Simulation summary

Calculations on Ta at the symmetric Σ9 (114)[1-10] tilt GB in Rh (fcc) (substitutional (Rh replaced), solute loading 0.82 atoms per nm²) with r2SCAN yield a shortest Ta-Rh distance of 2.63 Å, a Bader charge of the Ta solute of 1.62 e and an expansion normal to the boundary, relative to the clean one of 0.02 Å.